Tl2ZnICl3 (P21) / PET-OMAD-S (machine-learned potential) / formation energy from the elements -0.98 eV per atom
GaTaO4 (Cmc21) / revPBE / formation energy from the elements -2.23 eV per atom
NiPtTe2 (P-3m1, No. 164) / MACE-MPA-0 (machine-learned potential) / formation energy from the elements -0.23 eV per atom
Na3Pb2 (C2/m, No. 12) / PBE / formation energy from the elements -0.13 eV per atom
ordered Sn0.5Ge0.5Se0.25S1.75, freestanding sheet / LAK (remark: doubtful: it includes the strain energy of another functional's geometry) / formation energy from the elements -0.30 eV per atom
α-Br3Ti / PBE+D3(BJ) / formation energy from the elements -1.45 eV per atom [expt.: formation enthalpy = -551.9 kJ/mol (trigonal, 298 K)]
O14S2Si4SnZr3 (Pm, No. 6) / LDA / formation energy from the elements -2.88 eV per atom
Hf3O8Sn (C2/m, No. 12) / RPBE (remark: doubtful: it includes the strain energy of another functional's geometry) / formation energy from the elements -2.80 eV per atom
Ag2GeS3 (Cmc21, No. 36) / r2SCAN (remark: doubtful: it includes the strain energy of another functional's geometry) / formation energy from the elements -0.29 eV per atom [expt.: formation enthalpy = -198 kJ/mol (298 K, EMF)]
ordered MoS0.5Se1.5 (Cm, No. 8), freestanding sheet, number of layers: 1 / PET-MAD-S 1.6 (machine-learned potential) (remark: doubtful: it includes the strain energy of another functional's geometry) / formation energy from the elements -0.79 eV per atom
zinc blende AsGa / PBEsol (remark: doubtful: it includes the strain energy of another functional's geometry) / formation energy from the elements -0.33 eV per atom [expt.: formation enthalpy = -17 kcal/mol (298 K)]
AlAsGa2Sb2 (Cm, No. 8) / PBE / formation energy from the elements -0.20 eV per atom